First-principles data

crystal & space group & system & method & remark & result \\
\hline
beta-Si3N4 & P63/m & Ge on Si's site next to a vacancy of N, charge 0, spin 1/2, on the N site with 3 Si at a mean 1.73 Å, about Cs symmetry, nucleus: N with 3 Si at 1.72 to 1.73 Å, 1.72 Å from the atom with the most spin, mean of 2 alike & DD-PBE0 on HSE06 geometries & - & ¹⁴N isotropic hyperfine coupling constant 13.7 MHz; b(¹⁴N) in A∥ = a + 2b 2.26 MHz; quadrupolar coupling constant CQ for nitrogen-14 -2.30 MHz; net spin within the atom's Voronoi cell 0.044 electrons \\
wurtzite AlN & - & As_Al defect, charge +1, spin 1/2, about Cs symmetry, nucleus: N with 3 Al at 1.88 to 1.91 Å and 1 As at 2.04 Å, with the most spin & PBEsol on HSE06 geometries & this charge is never the stable one & ¹⁴N isotropic hyperfine coupling constant 65.5 MHz; b(¹⁴N) in A∥ = a + 2b 10.9 MHz; quadrupolar coupling constant CQ for nitrogen-14 2.18 MHz; net spin within the atom's Voronoi cell 0.227 electrons \\
alpha-GaN & - & nearest-neighbor Mg_Ga–Va_Ga pair, charge -1, spin 3/2, about C1 symmetry, nucleus: N with 3 Ga at 1.93 Å, 3.51 Å from the atom with the most spin & HSE06 & - & ¹⁴N isotropic hyperfine coupling constant 12.2 MHz; b(¹⁴N) in A∥ = a + 2b 12.2 MHz; quadrupolar coupling constant CQ for nitrogen-14 3.88 MHz; quadrupole asymmetry parameter 0.03; net spin within the atom's Voronoi cell 0.805 electrons; s-projected spin magnetization within the atom's PAW sphere 0.023 electrons \\
sinoite (Si2N2O) & - & Va_Si defect, charge -1, spin 1/2, about C1 symmetry, nucleus: N with 2 Si at 1.71 Å, with the most spin & DD-PBE0 on HSE06 geometries & this charge is never the stable one & ¹⁴N isotropic hyperfine coupling constant 28.0 MHz; b(¹⁴N) in A∥ = a + 2b 39.7 MHz; quadrupolar coupling constant CQ for nitrogen-14 5.50 MHz; net spin within the atom's Voronoi cell 0.867 electrons \\